Calculated properties

crystal	symmetry	case	method	remark	result
wurtzite GaN	P63mc	interstitial Co, charge +2, spin 3/2, about C3v symmetry, nucleus: Ga with 4 N at 1.94 to 1.98 Å, 3.82 Å from the atom with the most spin, mean of 3 alike	DFT-HSE06	the isotropic part lacks core polarization	gallium-69 hyperfine parameter along the principal axis of weakest coupling -0.03 MHz; intermediate-magnitude principal value of the ⁶⁹Ga hyperfine tensor -1.04 MHz; principal value of A(⁶⁹Ga) with the greatest magnitude -1.54 MHz
alpha-quartz silica	-	substitutional Mg impurity at the Si site (Mg_Si), charge -2, atom: O with 1 Si at 1.55 Å and 1 Mg at 1.90 Å, 1.9 Å from the defect	PBEsol ΔSCF on r2SCAN geometries	such values missed their lab check	O 1s core-level shift (CLS) referenced to the ideal bulk crystal -4.21 eV
h-boron nitride	-	interstitial Co (Co_i), growth conditions chosen to minimise the dopant's formation energy, Co chemical potential 0 eV referenced to the element	r2SCAN+rVV10 with HSE06 band edges	a lower state may be missing; not checked against measurements	E_form at the VBM (q = +1) 0.12 eV; E_form at the VBM (q = 0) 4.10 eV; E_form at the VBM (q = -1) 8.40 eV; E_form at the VBM (q = -2) 14.79 eV; energy of defect formation with the Fermi level at the gap centre 2.88 eV
ZrCl4 adsorbed on clean Ge(100)-(2×2), primitive cell, buckled dimers	-	associative (non-dissociative) adsorption at 0.78 nm⁻²	RPA+rSE@PBEsol//r2SCAN+rVV10	not checked against measurements	binding energy to the surface (negative if bound) -1.37 eV
reaction Ni(iPr-amd)2(g) + 2/3 Si3H8(g) → NiSi2(s) + 2 CH3CH(CH3)NC(CH3)NC(CH3)CH3(g) + 11/3 H2(g)	-	iPr-amd: N,N'-diisopropylacetamidinate	rev-vdW-DF2	this method missed its lab check, putting depositions too far uphill	ZPE-uncorrected reaction energy (electronic energies only) -0.75 eV; reaction free energy ΔG(T = 200 °C, p_i = 1 bar for each gas) -3.74 eV; reaction free energy ΔG(T = 300 °C, p_i = 1 bar for each gas) -4.27 eV; reaction free energy ΔG(T = 400 °C, p_i = 1 bar for each gas) -4.80 eV
second transition state in the aqueous cleavage of the Si-N bond of SiF3-NHSiH3 (a cluster model of silicon nitride) by OH⁻ with N(CH3)4⁺	-	3 further explicit waters, etchant at 1 mol/L, its parts already together, associative path; at this point: H transfer	ωB97M-V/SMD//B3LYP-D4	-	bond order (Wiberg) of the Si–N linkage to the departing fragment 0.51; IAO partial charge of the central Si 1.97 e; IAO charge q(N) of the leaving atom -1.04 e
aluminum nitride	-	H–Li defect pair (H_i–Li_Al), global-minimum configuration found for each charge state	DD-r2SCAN	not checked against measurements	minimum principal component of the elastic dipole tensor for q = 0 (positive = expansive) 6.1 eV; second-largest principal component of the elastic dipole tensor for charge state 0 (positive if the defect expands the lattice) 8.6 eV; largest principal value of the elastic dipole tensor in charge state 0 (positive for lattice expansion) 9.4 eV
gaseous FeBr(CO)	-	name: bromo(carbonyl)iron	r2SCAN-D4//ωB97X-D3(BJ)	not checked against measurements	vertical ionisation energy (VIE) 8.74 eV; ionization energy (adiabatic) 8.53 eV; electron affinity at the fixed neutral geometry 1.31 eV; adiabatic electron affinity 1.49 eV; anion vertical detachment energy 1.57 eV
pair of neutral Ar and Cr atoms in vacuum	-	lowest electronic state found, relative to the separated-atom limit	scalar-relativistic Hartree-Fock	not checked against measurements	energy relative to the separated atoms at R = 1.1 Å 56.80 eV; energy relative to the separated atoms at R = 1.2 Å 40.06 eV; energy relative to the separated atoms at R = 1.3 Å 28.62 eV; energy relative to the separated atoms at R = 1.4 Å 20.34 eV; energy relative to the separated atoms at R = 1.5 Å 14.27 eV; energy relative to the separated atoms at R = 1.6 Å 9.911 eV
SiOCN glass (H atomic fraction 11%, model stoichiometry Si40O40N18C10H14)	-	reaction Si-N + HF → Si-F + H-N of one molecule with one Si-N bond, one site picked for a low product, d(Si–N) = 1.75 Å, CN(attacked Si) = 2 O + 2 N, CN(leaving N) = 3 Si, ∠Si–N–Si = 125° and 126° to this bond	PBE0-D3(BJ) on r2SCAN+rVV10 geometries	not checked against measurements; the glass is a bond-switching model	pre-reaction complex (PRC) formation energy from the free gas molecule and the empty glass host -0.41 eV
reactant complex of the gas-phase ligand exchange WH2Cp2 + AlCl3 → WH2CpCl + AlCpCl2	-	total electron spin 0	ωB97X-D3(BJ)	-	r(W–C) of the scissile bond 2.26 angstrom; Mayer bond index of the W-C bond that the reaction cleaves 2.54; r(Al–Cl) of the scissile bond 2.17 angstrom; Mayer bond index of the Al-Cl bond that the reaction cleaves 1.01; tungsten–chlorine distance for the bond that the reaction forms 3.89 angstrom; Mayer bond index of the W-Cl bond that the reaction creates 0.00
gas-phase reaction CH3C(O)CHO → CH3CO + HCO	-	-	r2SCAN-D4//PBE0-D3(BJ)	not checked against measurements	molar reaction enthalpy at 298 K 282.1 kJ/mol
amorphous HfO2 surface with an OH density of 6.7 nm⁻²	-	reaction O-H* + HfCp2Cl2 → O-Hf(C5H5)Cl2* + CpH (HfCp2Cl2 = dichlorobis(cyclopentadienyl)hafnium) at a full inhibitor layer of bis(dimethylamino)dimethylsilane (bound by SiMe2(NMe2)2 + H* → SiC4H12N* + C2H7N; 1.7 per nm²), less one molecule per cell,, cell footprint 1.19 nm²	optB88-vdW//r2SCAN+rVV10	not checked against measurements; one patch of a glass that a learned potential made	reaction energy before product desorption, relative to the separated reactants -1.62 eV; reaction energy from the separated reactants to the separated products -0.84 eV
InGaZnO4 quenched into the amorphous state at 270 K ps⁻¹	-	O atom (bonded to 2 In and 1 Ga; 2.52 Å from the defect) at an O vacancy holding two H (charge 0; as two H on metals; the missing O was bonded to 2 In and 2 Ga; nearest metals Ga at 1.8 Å, In at 2.1 Å, Ga at 2.4 Å, In at 2.5 Å and In at 3.6 Å)	LAK on r2SCAN geometries	such values missed their lab check; a learned potential made the glass	nuclear quadrupole coupling constant C_Q of ¹⁷O 4.38 MHz
clean (10-10)-oriented slab of wurtzite ZnO	-	ligand transfer O* + Hacac → O-H* + acac*, which hands acac to a top Zn atom (originally bonded to 3 O), simulation cell with a 1.34 nm² cross-section parallel to the surface	RPBE//r2SCAN+rVV10	not checked against measurements	reactant adsorption energy before reaction (negative means binding) -0.03 eV; energy of reaction, separated reactants to product -0.54 eV; reaction energy (from the separated reactants to the product, in the surface's lowest form found) -1.08 eV
gaseous In(NMe2)3	-	name: tris(dimethylamido)indium	binary-encounter-Bethe (BEB) theory on Hartree-Fock orbitals with an ωB97M-V threshold	not checked against measurements	peak total electron-impact ionisation cross-section 27.8 Å²; electron ionization (EI) cross-section peak energy 76 eV
the reaction N2H4* + Cl* → NH2NH* + HCl* on Cu(111)	-	-	r2SCAN+rVV10//rev-vdW-DF2	not checked against measurements	reaction energy with each species adsorbed separately 1.31 eV
reaction Co(CO)3(NO)* → Co(CO)3* + NO* on Si-terminated CoSi2(111) precovered with 3.6 CO per nm²	-	1.12 nm² of surface per periodic cell	rev-vdW-DF2	this method missed its lab check on clean surfaces' barriers; the path may rise further; only an estimate, as no saddle converged	energy barrier for the surface reaction from the adsorbed initial state 0.87 eV; E_TS − E(gas-phase reactant) 0.43 eV
TiSi	Pnma	free-standing 0.73 nm thick (010) film, 4 atomic layers, 300 K, current along [100]	RPBE on rescaled r2SCAN geometries	not checked against measurements; very sensitive to the Fermi level	ballistic conductance normalised to width 2.24 G₀/nm; Sharvin conductance per unit area 0.237 ×10¹⁵ S/m²; ballistic conductance per area normalized to the bulk value 0.974; σ/σ_bulk in the constant relaxation time approximation with τ = τ_bulk 0.572
silicon	-	Mn–B defect pair (Mn_i–B_Si), charge 0, spin 2, about Cs symmetry, nucleus: Si with 4 Si at 2.36 to 2.41 Å and 1 Mn at 2.76 Å, 2.76 Å from the atom with the most spin	r2SCAN on HSE06 geometries	-	atomic spin population (Voronoi partitioning) 0.034 electrons
gas-phase dissociation Al(SiMe3)Cl2 → AlCl2 + SiMe3	-	-	r2SCAN-D4//ωB97X-D3(BJ)	not checked against measurements	BDE(0 K) 2.84 eV
the gas-phase ligand exchange Ru(C2H5)Cp(CO)2 + AlCl3 → RuCpCl(CO)2 + Al(C2H5)Cl2	-	-	ωB97X-D3(BJ)	-	Ru-Cl bond length in the first product (bond formed by the reaction) 2.37 angstrom; MBO(Ru–Cl) for the new bond in the first product 0.89; partial atomic charge (Hirshfeld) on Ru in product 1 0.33 e; interatomic distance R(Al-C) of the newly created bond in the second product 1.93 angstrom; Mayer bond order between the newly bonded Al and C atoms in the second product 1.09; Hirshfeld charge on Al in the second product 0.55 e
dissociation of adsorbed SiClF into adsorbed SiCl and F on the Ni/Si-terminated NiSi(111) surface	-	-	rev-vdW-DF2	this method missed its lab check; the surface itself rearranges	energy barrier for the surface reaction from the adsorbed initial state 0.44 eV
magnesium oxide	-	substitutional Na impurity at the Mg site (Na_Mg), global-minimum configuration found for each charge state	DFT-HSE06	not checked against measurements	Ω_rel at q = 0 5.8 Å³